Computed values

Compound & Case & Method & Remark & Areal number density of film Al to electrode C contacts [per nm²] & Closest Al(film)···C(electrode) contact [Å] & Mean contact distance d(Al_film–C_electrode) [Å] & Areal number density of film Al to electrode Ti contacts [per nm²] & Closest Al(film)···Ti(electrode) contact [Å] & Mean contact distance d(Al_film–Ti_electrode) [Å] \\
\hline
w-AlN(0001) parallel-plate capacitor (TiC(110) plates, shorted, V = 0) & 8 cation planes thick, rock-salt TiC strained to fit the film, single domain, at the interface that the polarization points away from & r²SCAN+rVV10 & not checked against measurements; an electrode reconstructed; an interface reacted & 4.8 & 2.01 & 2.10 & 14.4 & 2.59 & 2.98 \\